Simulation summary

1. rock-salt TaC in Fm-3m, (001) surface, 11.1 Å film: PBEsol surface energy σ 1.86 J/m² [lab value: TaC (phase not stated): mean surface energy 1.29 J/m² (1373 K)]
2. rock salt calcium sulfide in No. 225, (001) facet, 5.6 Å film: PBE (remark: doubtful: it includes the strain energy of another functional's geometry) surface energy σ 0.40 J/m²
3. FeSbAs in Pmn21, (100) surface, 7.6 Å film: SevenNet-l3i5 (machine-learned potential) surface energy σ 0.83 J/m²
4. sodium cuprate(III) in No. 12, (010) facet, 6.9 Å film: WC (remark: doubtful: it includes the strain energy of another functional's geometry) surface energy σ 1.71 J/m²
5. ordered Ta0.5Nb0.5C in No. 187, (11-20) facet, 7.4 Å film: PET-OMAD-S (machine-learned potential) surface energy σ 2.30 J/m²
6. TiMoAl6 in No. 12, (010) facet, 7.6 Å film: rev-vdW-DF2 (remark: doubtful: it includes the strain energy of another functional's geometry) surface energy σ 2.00 J/m²
7. epsilon-tantalum nitride in No. 189, (10-10) facet, 7.5 Å film: PBEsol surface energy σ 2.99 J/m²
8. L12 Ag3Au, (111) facet, 9.6 Å film: PW91 (remark: doubtful: it includes the strain energy of another functional's geometry) surface energy σ 0.74 J/m²
9. InAlN2 in Pna21, (100) surface, 8.6 Å film: r²SCAN surface energy σ 1.83 J/m²
10. cubic potassium antimonide, (110) facet, 17.4 Å film: optB88-vdW (remark: doubtful: it includes the strain energy of another functional's geometry) surface energy σ 0.41 J/m²
11. Fe2RhCo in No. 63, (001) facet, 4.1 Å film: PBE surface energy σ 1.97 J/m²
12. Zn2Al3 in C2/m, (001) surface, 6.0 Å film: PBEsol surface energy σ 1.07 J/m²
13. molybdenum mononitride in No. 139, (110) facet, 6.0 Å film: PET-OMat-S (machine-learned potential) surface energy σ 1.64 J/m²
14. CsCdBr3 in P63/mmc, (10-10) surface, 6.6 Å film: PBEsol surface energy σ 0.08 J/m²
15. Ru2CuAl6 in C2/m, (100) surface, 8.4 Å film: PET-MAD-S 1.6 (machine-learned potential) surface energy σ 1.56 J/m²
16. Ta2Mo3 in No. 69, (010) facet, 6.9 Å film: r²SCAN (remark: doubtful: it includes the strain energy of another functional's geometry) surface energy σ 2.91 J/m²
17. rutile VO2 in P42/mnm, (001) surface, 7.1 Å film: PET-OMat-S (machine-learned potential) surface energy σ 1.52 J/m²
18. GST in No. 8, (010) facet, 12.0 Å film: vdW-DF-cx (remark: doubtful: it includes the strain energy of another functional's geometry) surface energy σ 0.36 J/m²
19. cubic aluminum phosphide, (110) facet, 15.5 Å film: PBE (remark: doubtful: it includes the strain energy of another functional's geometry) surface energy σ 0.93 J/m²
20. ilmenite NiTiO3 in R-3, (0001) surface, 9.0 Å film: PBEsol surface energy σ 1.13 J/m²
21. Pd in Fm-3m, (111) surface, 20.1 Å film: EAM (force field) surface energy σ 1.22 J/m² [lab value: Pd (fcc, Fm-3m): mean surface energy 2.1 J/m²]
22. strontium subnitride in No. 166, (11-20) facet, 7.6 Å film: PBE (remark: doubtful: it includes the strain energy of another functional's geometry) surface energy σ 0.55 J/m²
23. FeCoNi in No. 44, (100) facet, 6.0 Å film: SevenNet-l3i5 (machine-learned potential) surface energy σ 2.74 J/m²
24. zinc-blende GaSb in F-43m, (110) surface, 6.5 Å film: LDA surface energy σ 0.68 J/m²
25. PdNi in No. 166, (11-20) facet, 8.0 Å film: PBEsol surface energy σ 2.07 J/m²
26. TiW in No. 65, (010) facet, 6.8 Å film: PET-OMat-S (machine-learned potential) surface energy σ 2.22 J/m²
27. CuPt-ordered GaAs0.5Sb0.5 in No. 160, (11-20) facet, 6.3 Å film: r²SCAN (remark: doubtful: it includes the strain energy of another functional's geometry) surface energy σ 0.62 J/m²
28. TaWN2 in No. 44, (100) facet, 7.3 Å film: PBE surface energy σ 2.26 J/m²
29. ordered YSc0.5In0.5N2 in No. 139, (100) facet, 7.2 Å film: PBE surface energy σ 0.88 J/m²
30. tetragonal hafnium oxide, (100) facet, 8.9 Å film: r²SCAN (remark: doubtful: it includes the strain energy of another functional's geometry) surface energy σ 1.76 J/m²
31. rutile titanium dioxide, (001) facet, 4.5 Å film: PBE surface energy σ 1.90 J/m² [lab value: TiO2 (rutile, P42/mnm): mean surface energy 2.2 J/m² (anhydrous surface)]
32. VMn in Pm-3m, (110) surface, 4.1 Å film: PBEsol (remark: doubtful: it includes the strain energy of another functional's geometry) surface energy σ 3.23 J/m²